Computed values

* SmCH (space group C2/m): r²SCAN states at the Fermi level 0.21 per eV per atom
* (C4H4N2)(C6H2O2F4) (space group P-1): r²SCAN+rVV10 gap slope with pressure -28.7 meV/GPa, calculated gap slope with log volume 0.42 eV, calculated least direct gap slope with log volume -0.15 eV, hydrostatic bulk modulus 14.6 GPa
* Mg17PdGa11 (space group Cm): r²SCAN resistivity times mean free path along worst axis 22.7 ×10⁻¹⁶ Ω m²
* NbCrMnGa (space group F-43m): r²SCAN bulk over shear modulus 1.75, longitudinal sound speed 6.18 km/s, transverse sound speed 3.52 km/s, mean sound speed 3.91 km/s, Debye temperature 485 K, minimum lattice thermal conductivity 1.3 W/(m K)
* Ni9Sn2S2 (space group I-4m2): r²SCAN electrons per atom (filled shells, Ni 3d) 8.9, band centre from the Fermi level (filled shells, Ni 3d) -2.01 eV, electrons per atom (filled shells, Sn 5s) 1.4, band centre from the Fermi level (filled shells, Sn 5s) -8.84 eV, electrons per atom (filled shells, Sn 5p) 3.0, band centre from the Fermi level (filled shells, Sn 5p) -4.68 eV
* RaHg4F12 (space group Im-3m): r²SCAN mean Bader charge (Ra) 1.78 e, mean Bader charge (Hg) 1.52 e, mean Bader charge (F) -0.66 e
* TaNb5Ru6 (space group Immm): r²SCAN mean interband ε2 from 800 to 2500 nm 41
* Cs2RbMgF6 (space group Fm-3m): HSE06 calculated least direct gap 0.71 eV